formula	space group	functional	remark	Frohlich mass (hole) [m_e]	Frohlich mass (electron) [m_e]
wurtzite-stannite Cu2HgSiS4	-	r2SCAN meta-GGA	-	0.95	0.21
Al2GeSe	I-42d	r2SCAN meta-GGA	-	0.67	0.45
double perovskite La2MgTiO6	-	r2SCAN meta-GGA	-	2.2	2.6
Mg4Nb2O9	P-3c1	r2SCAN meta-GGA	-	2.7	1.6
KMgBr2Cl	P21/m	r2SCAN meta-GGA	-	4.2	0.36
α-SnS	Pnma	r2SCAN meta-GGA	-	0.50	0.26
Fr2PdCl6	#225	r2SCAN meta-GGA	-	3.4	0.98
La3AgSnSe7	#173	r2SCAN meta-GGA	-	0.74	0.85
AgIn5Te4Se4	#111	r2SCAN meta-GGA	By 300 K the gap moves by over half of itself, which is too much for a theory of second order	1.3	0.11
MgZn2N2	#164	r2SCAN meta-GGA	-	0.90	0.11
BaYCuS3	#63	r2SCAN meta-GGA	-	0.92	0.63
Ba3TeSe2	#71	r2SCAN meta-GGA	-	0.63	0.45
kesterite Ag2ZnSnTe4	-	r2SCAN meta-GGA	-	0.24	0.064
ScGa3N4	#8	r2SCAN meta-GGA	-	1.8	0.22
orthorhombic AgInS2	-	r2SCAN meta-GGA	-	0.93	0.14
wollastonite-type CaGeO3	-	r2SCAN meta-GGA	-	9.0	0.46
Sr2YNbO6	#14	r2SCAN meta-GGA	-	9.1	0.95
Hf3ZrO8	#1	r2SCAN meta-GGA	-	2.3	2.3
Ba2ZrTiO6	#225	r2SCAN meta-GGA	-	1.9	0.87
AuP	#74	r2SCAN meta-GGA	-	0.52	0.23
CuAu-ordered GaAlAs2	#115	r2SCAN meta-GGA	-	0.46	0.17
Ga3AlN4	P-43m	r2SCAN meta-GGA	-	1.3	0.23
BiSiTe3	#162	r2SCAN meta-GGA	-	0.92	0.25
ZnAl2GeN4	#121	r2SCAN meta-GGA	-	1.4	0.28
γ-Ca2GeO4	-	r2SCAN meta-GGA	-	5.4	0.47
monoclinic Dy2O3	#12	r2SCAN meta-GGA	-	2.8	1.1
Ga3AlO6	P-1	r2SCAN meta-GGA	-	4.6	0.31
Sc4C3	#220	r2SCAN meta-GGA	-	0.20	0.35
wurtzite CdS	#186	r2SCAN meta-GGA	-	0.86	0.16
InP	-	r2SCAN meta-GGA	-	0.46	0.080
AgCuCdSiS4	#82	r2SCAN meta-GGA	-	0.93	0.21
Mg3ZnSe4	P-43m	r2SCAN meta-GGA	-	1.2	0.20